Computed values

α-cristobalite SiO2(101) surface with 4.9 single silanol groups per nm², band of the umbrella of CH3 bonded to Si (2 modes per cell) at the reacting site after the step O-H* + SiMe3(NC4H8) → O-SiMe2(NC4H8)* + CH4, 1.6 nm² cell by r2SCAN+rVV10 (remark: not checked against measurements; the product may have lower forms) => infrared intensity (per cell, field normal to the surface) 22 km/mol